DFT results

According to mBEEF, monoclinic ordered SnSe0.25S0.75 (Cm) has a median of the energy distribution of optical transitions of 2.829 eV.
At the r²SCAN level, tetragonal Cs2TeCl4I2 (I4/mmm) shows a median of the energy distribution of optical transitions of 5.063 eV.
According to GGA-PBEsol, triclinic ordered FeSi4As1.5P2.5 (P1) has a median of the energy distribution of optical transitions of 3.489 eV.
According to HSE, rhombohedral Al6N5P (R3) has a median of the energy distribution of optical transitions of 8.736 eV.
According to DSH, monoclinic ordered Ba0.5Sr0.5In2O4 (Pm) has a median of the energy distribution of optical transitions of 11.26 eV.
According to DFT-LDA, Na3AsS4 (Pmn21) has a median of the energy distribution of optical transitions of 6.249 eV.
According to GGA-PBEsol, Pb2Sn2SeTe2S (Pm) has a median of the energy distribution of optical transitions of 1.773 eV and an energy relative to the composition-weighted average of Pb2Sn2SeTe3 and Pb2Sn2SeS3 in their R3m forms of 25.10 meV atom⁻¹.
At the DSH level, rhombohedral Co3RhAs4S4 (R3) (remark: doubtful: the result may have an error that comes from the set-up or the analysis) shows a median of the energy distribution of optical transitions of 5.190 eV.
At the r²SCAN level, tetragonal B2AsP (P-4m2) shows a median of the energy distribution of optical transitions of 6.189 eV and an energy relative to the composition-weighted average of BP and BAs in their F-43m forms of 15.96 meV atom⁻¹.
At the r²SCAN level, triclinic AgLiCdSiSe2S2 (P1) shows a median of the energy distribution of optical transitions of 6.091 eV and an energy relative to the composition-weighted average of AgLiCdSiS4 and AgLiCdSiSe4 in their I-4 forms of 1.801 meV atom⁻¹.
At the HSE level, orthorhombic MgGa2SnN4 (Pmm2) shows a median of the energy distribution of optical transitions of 8.173 eV.
At the evGW0@r2SCAN level, La2Bi2O4IBr3 (I4mm) shows a median of the energy distribution of optical transitions of 7.929 eV.
According to r²SCAN, monoclinic LaSbO4 (C2/c) has a median of the energy distribution of optical transitions of 9.253 eV.
According to MS-PBEl, monoclinic HfZrTiPtS8 (P2/m) has a median of the energy distribution of optical transitions of 3.358 eV.
At the r²SCAN level, beta-cristobalite SiO2 (I-42d) shows a median of the energy distribution of optical transitions of 14.28 eV.
At the r2SCANh level, InAl3GaSb5 (Cm) shows a median of the energy distribution of optical transitions of 4.154 eV.
At the evGW0@PBEsol level, monoclinic Au2SiO3 (Cc) shows a median of the energy distribution of optical transitions of 7.964 eV.
At the HSE06+BSE level, monoclinic ordered NaSbSe0.5S1.5 (Pm) shows a median of the energy distribution of optical transitions of 3.560 eV.
At the MGGAC level, the Ge_{Si} defect in 2H-SiC (1 in 24) shows a median of the energy distribution of optical transitions of 8.553 eV.
At the M08-HX level, triclinic ordered AgBTe0.5Se1.5 (P1) shows a median of the energy distribution of optical transitions of 7.606 eV.
At the HSE level, ZnAlNO (Pca21) shows a median of the energy distribution of optical transitions of 10.59 eV.
At the r²SCAN level, orthorhombic InGaS3 (Cmc21) shows a median of the energy distribution of optical transitions of 6.216 eV.
At the GGA-PBEsol level, triclinic ordered ZrMo1.5W0.5O8 (P1) shows a median of the energy distribution of optical transitions of 6.404 eV and an energy relative to the composition-weighted average of ZrMo2O8 and ZrW2O8 in their C2/c forms of 2.276 meV atom⁻¹.
According to MS1, rock-salt MgSe (Fm-3m) has a median of the energy distribution of optical transitions of 6.316 eV.
According to HSE, tetragonal CaTeMoO6 (P-421m) has a median of the energy distribution of optical transitions of 8.368 eV.
At the PBE0 level, trigonal Cu2TiF6 (P-31m) shows a median of the energy distribution of optical transitions of 5.145 eV.
At the N12 level, orthorhombic YGa2AlN4 (Pmm2) shows a median of the energy distribution of optical transitions of 6.244 eV.
At the M11 level, trigonal CsRb2Na15As6 (P31m) shows a median of the energy distribution of optical transitions of 7.811 eV.
At the GGA-PBEsol level, Ag2HgSiSe2Te2 (Aem2) shows a median of the energy distribution of optical transitions of 2.892 eV.
According to r²SCAN, rhombohedral LaCuSO (R3m) has a median of the energy distribution of optical transitions of 5.868 eV and an energy relative to the composition-weighted average of LaCuO2 and LaCuS2 in their R-3m forms of 38.62 meV atom⁻¹.
At the SCAN0 level, Mg3ZnCd2S4Se2 (P1) shows a median of the energy distribution of optical transitions of 8.281 eV.
At the HSE level, Sr8SnPbO12 (R-3) shows a median of the energy distribution of optical transitions of 9.943 eV.